DFT results

| Formula | Space group | Functional | Total magnetic moment per atom [μB per atom] |
|---|---|---|---|
| trigonal Pd2AuTe3Se3 | P31m | r²SCAN+rVV10 | 0.00 |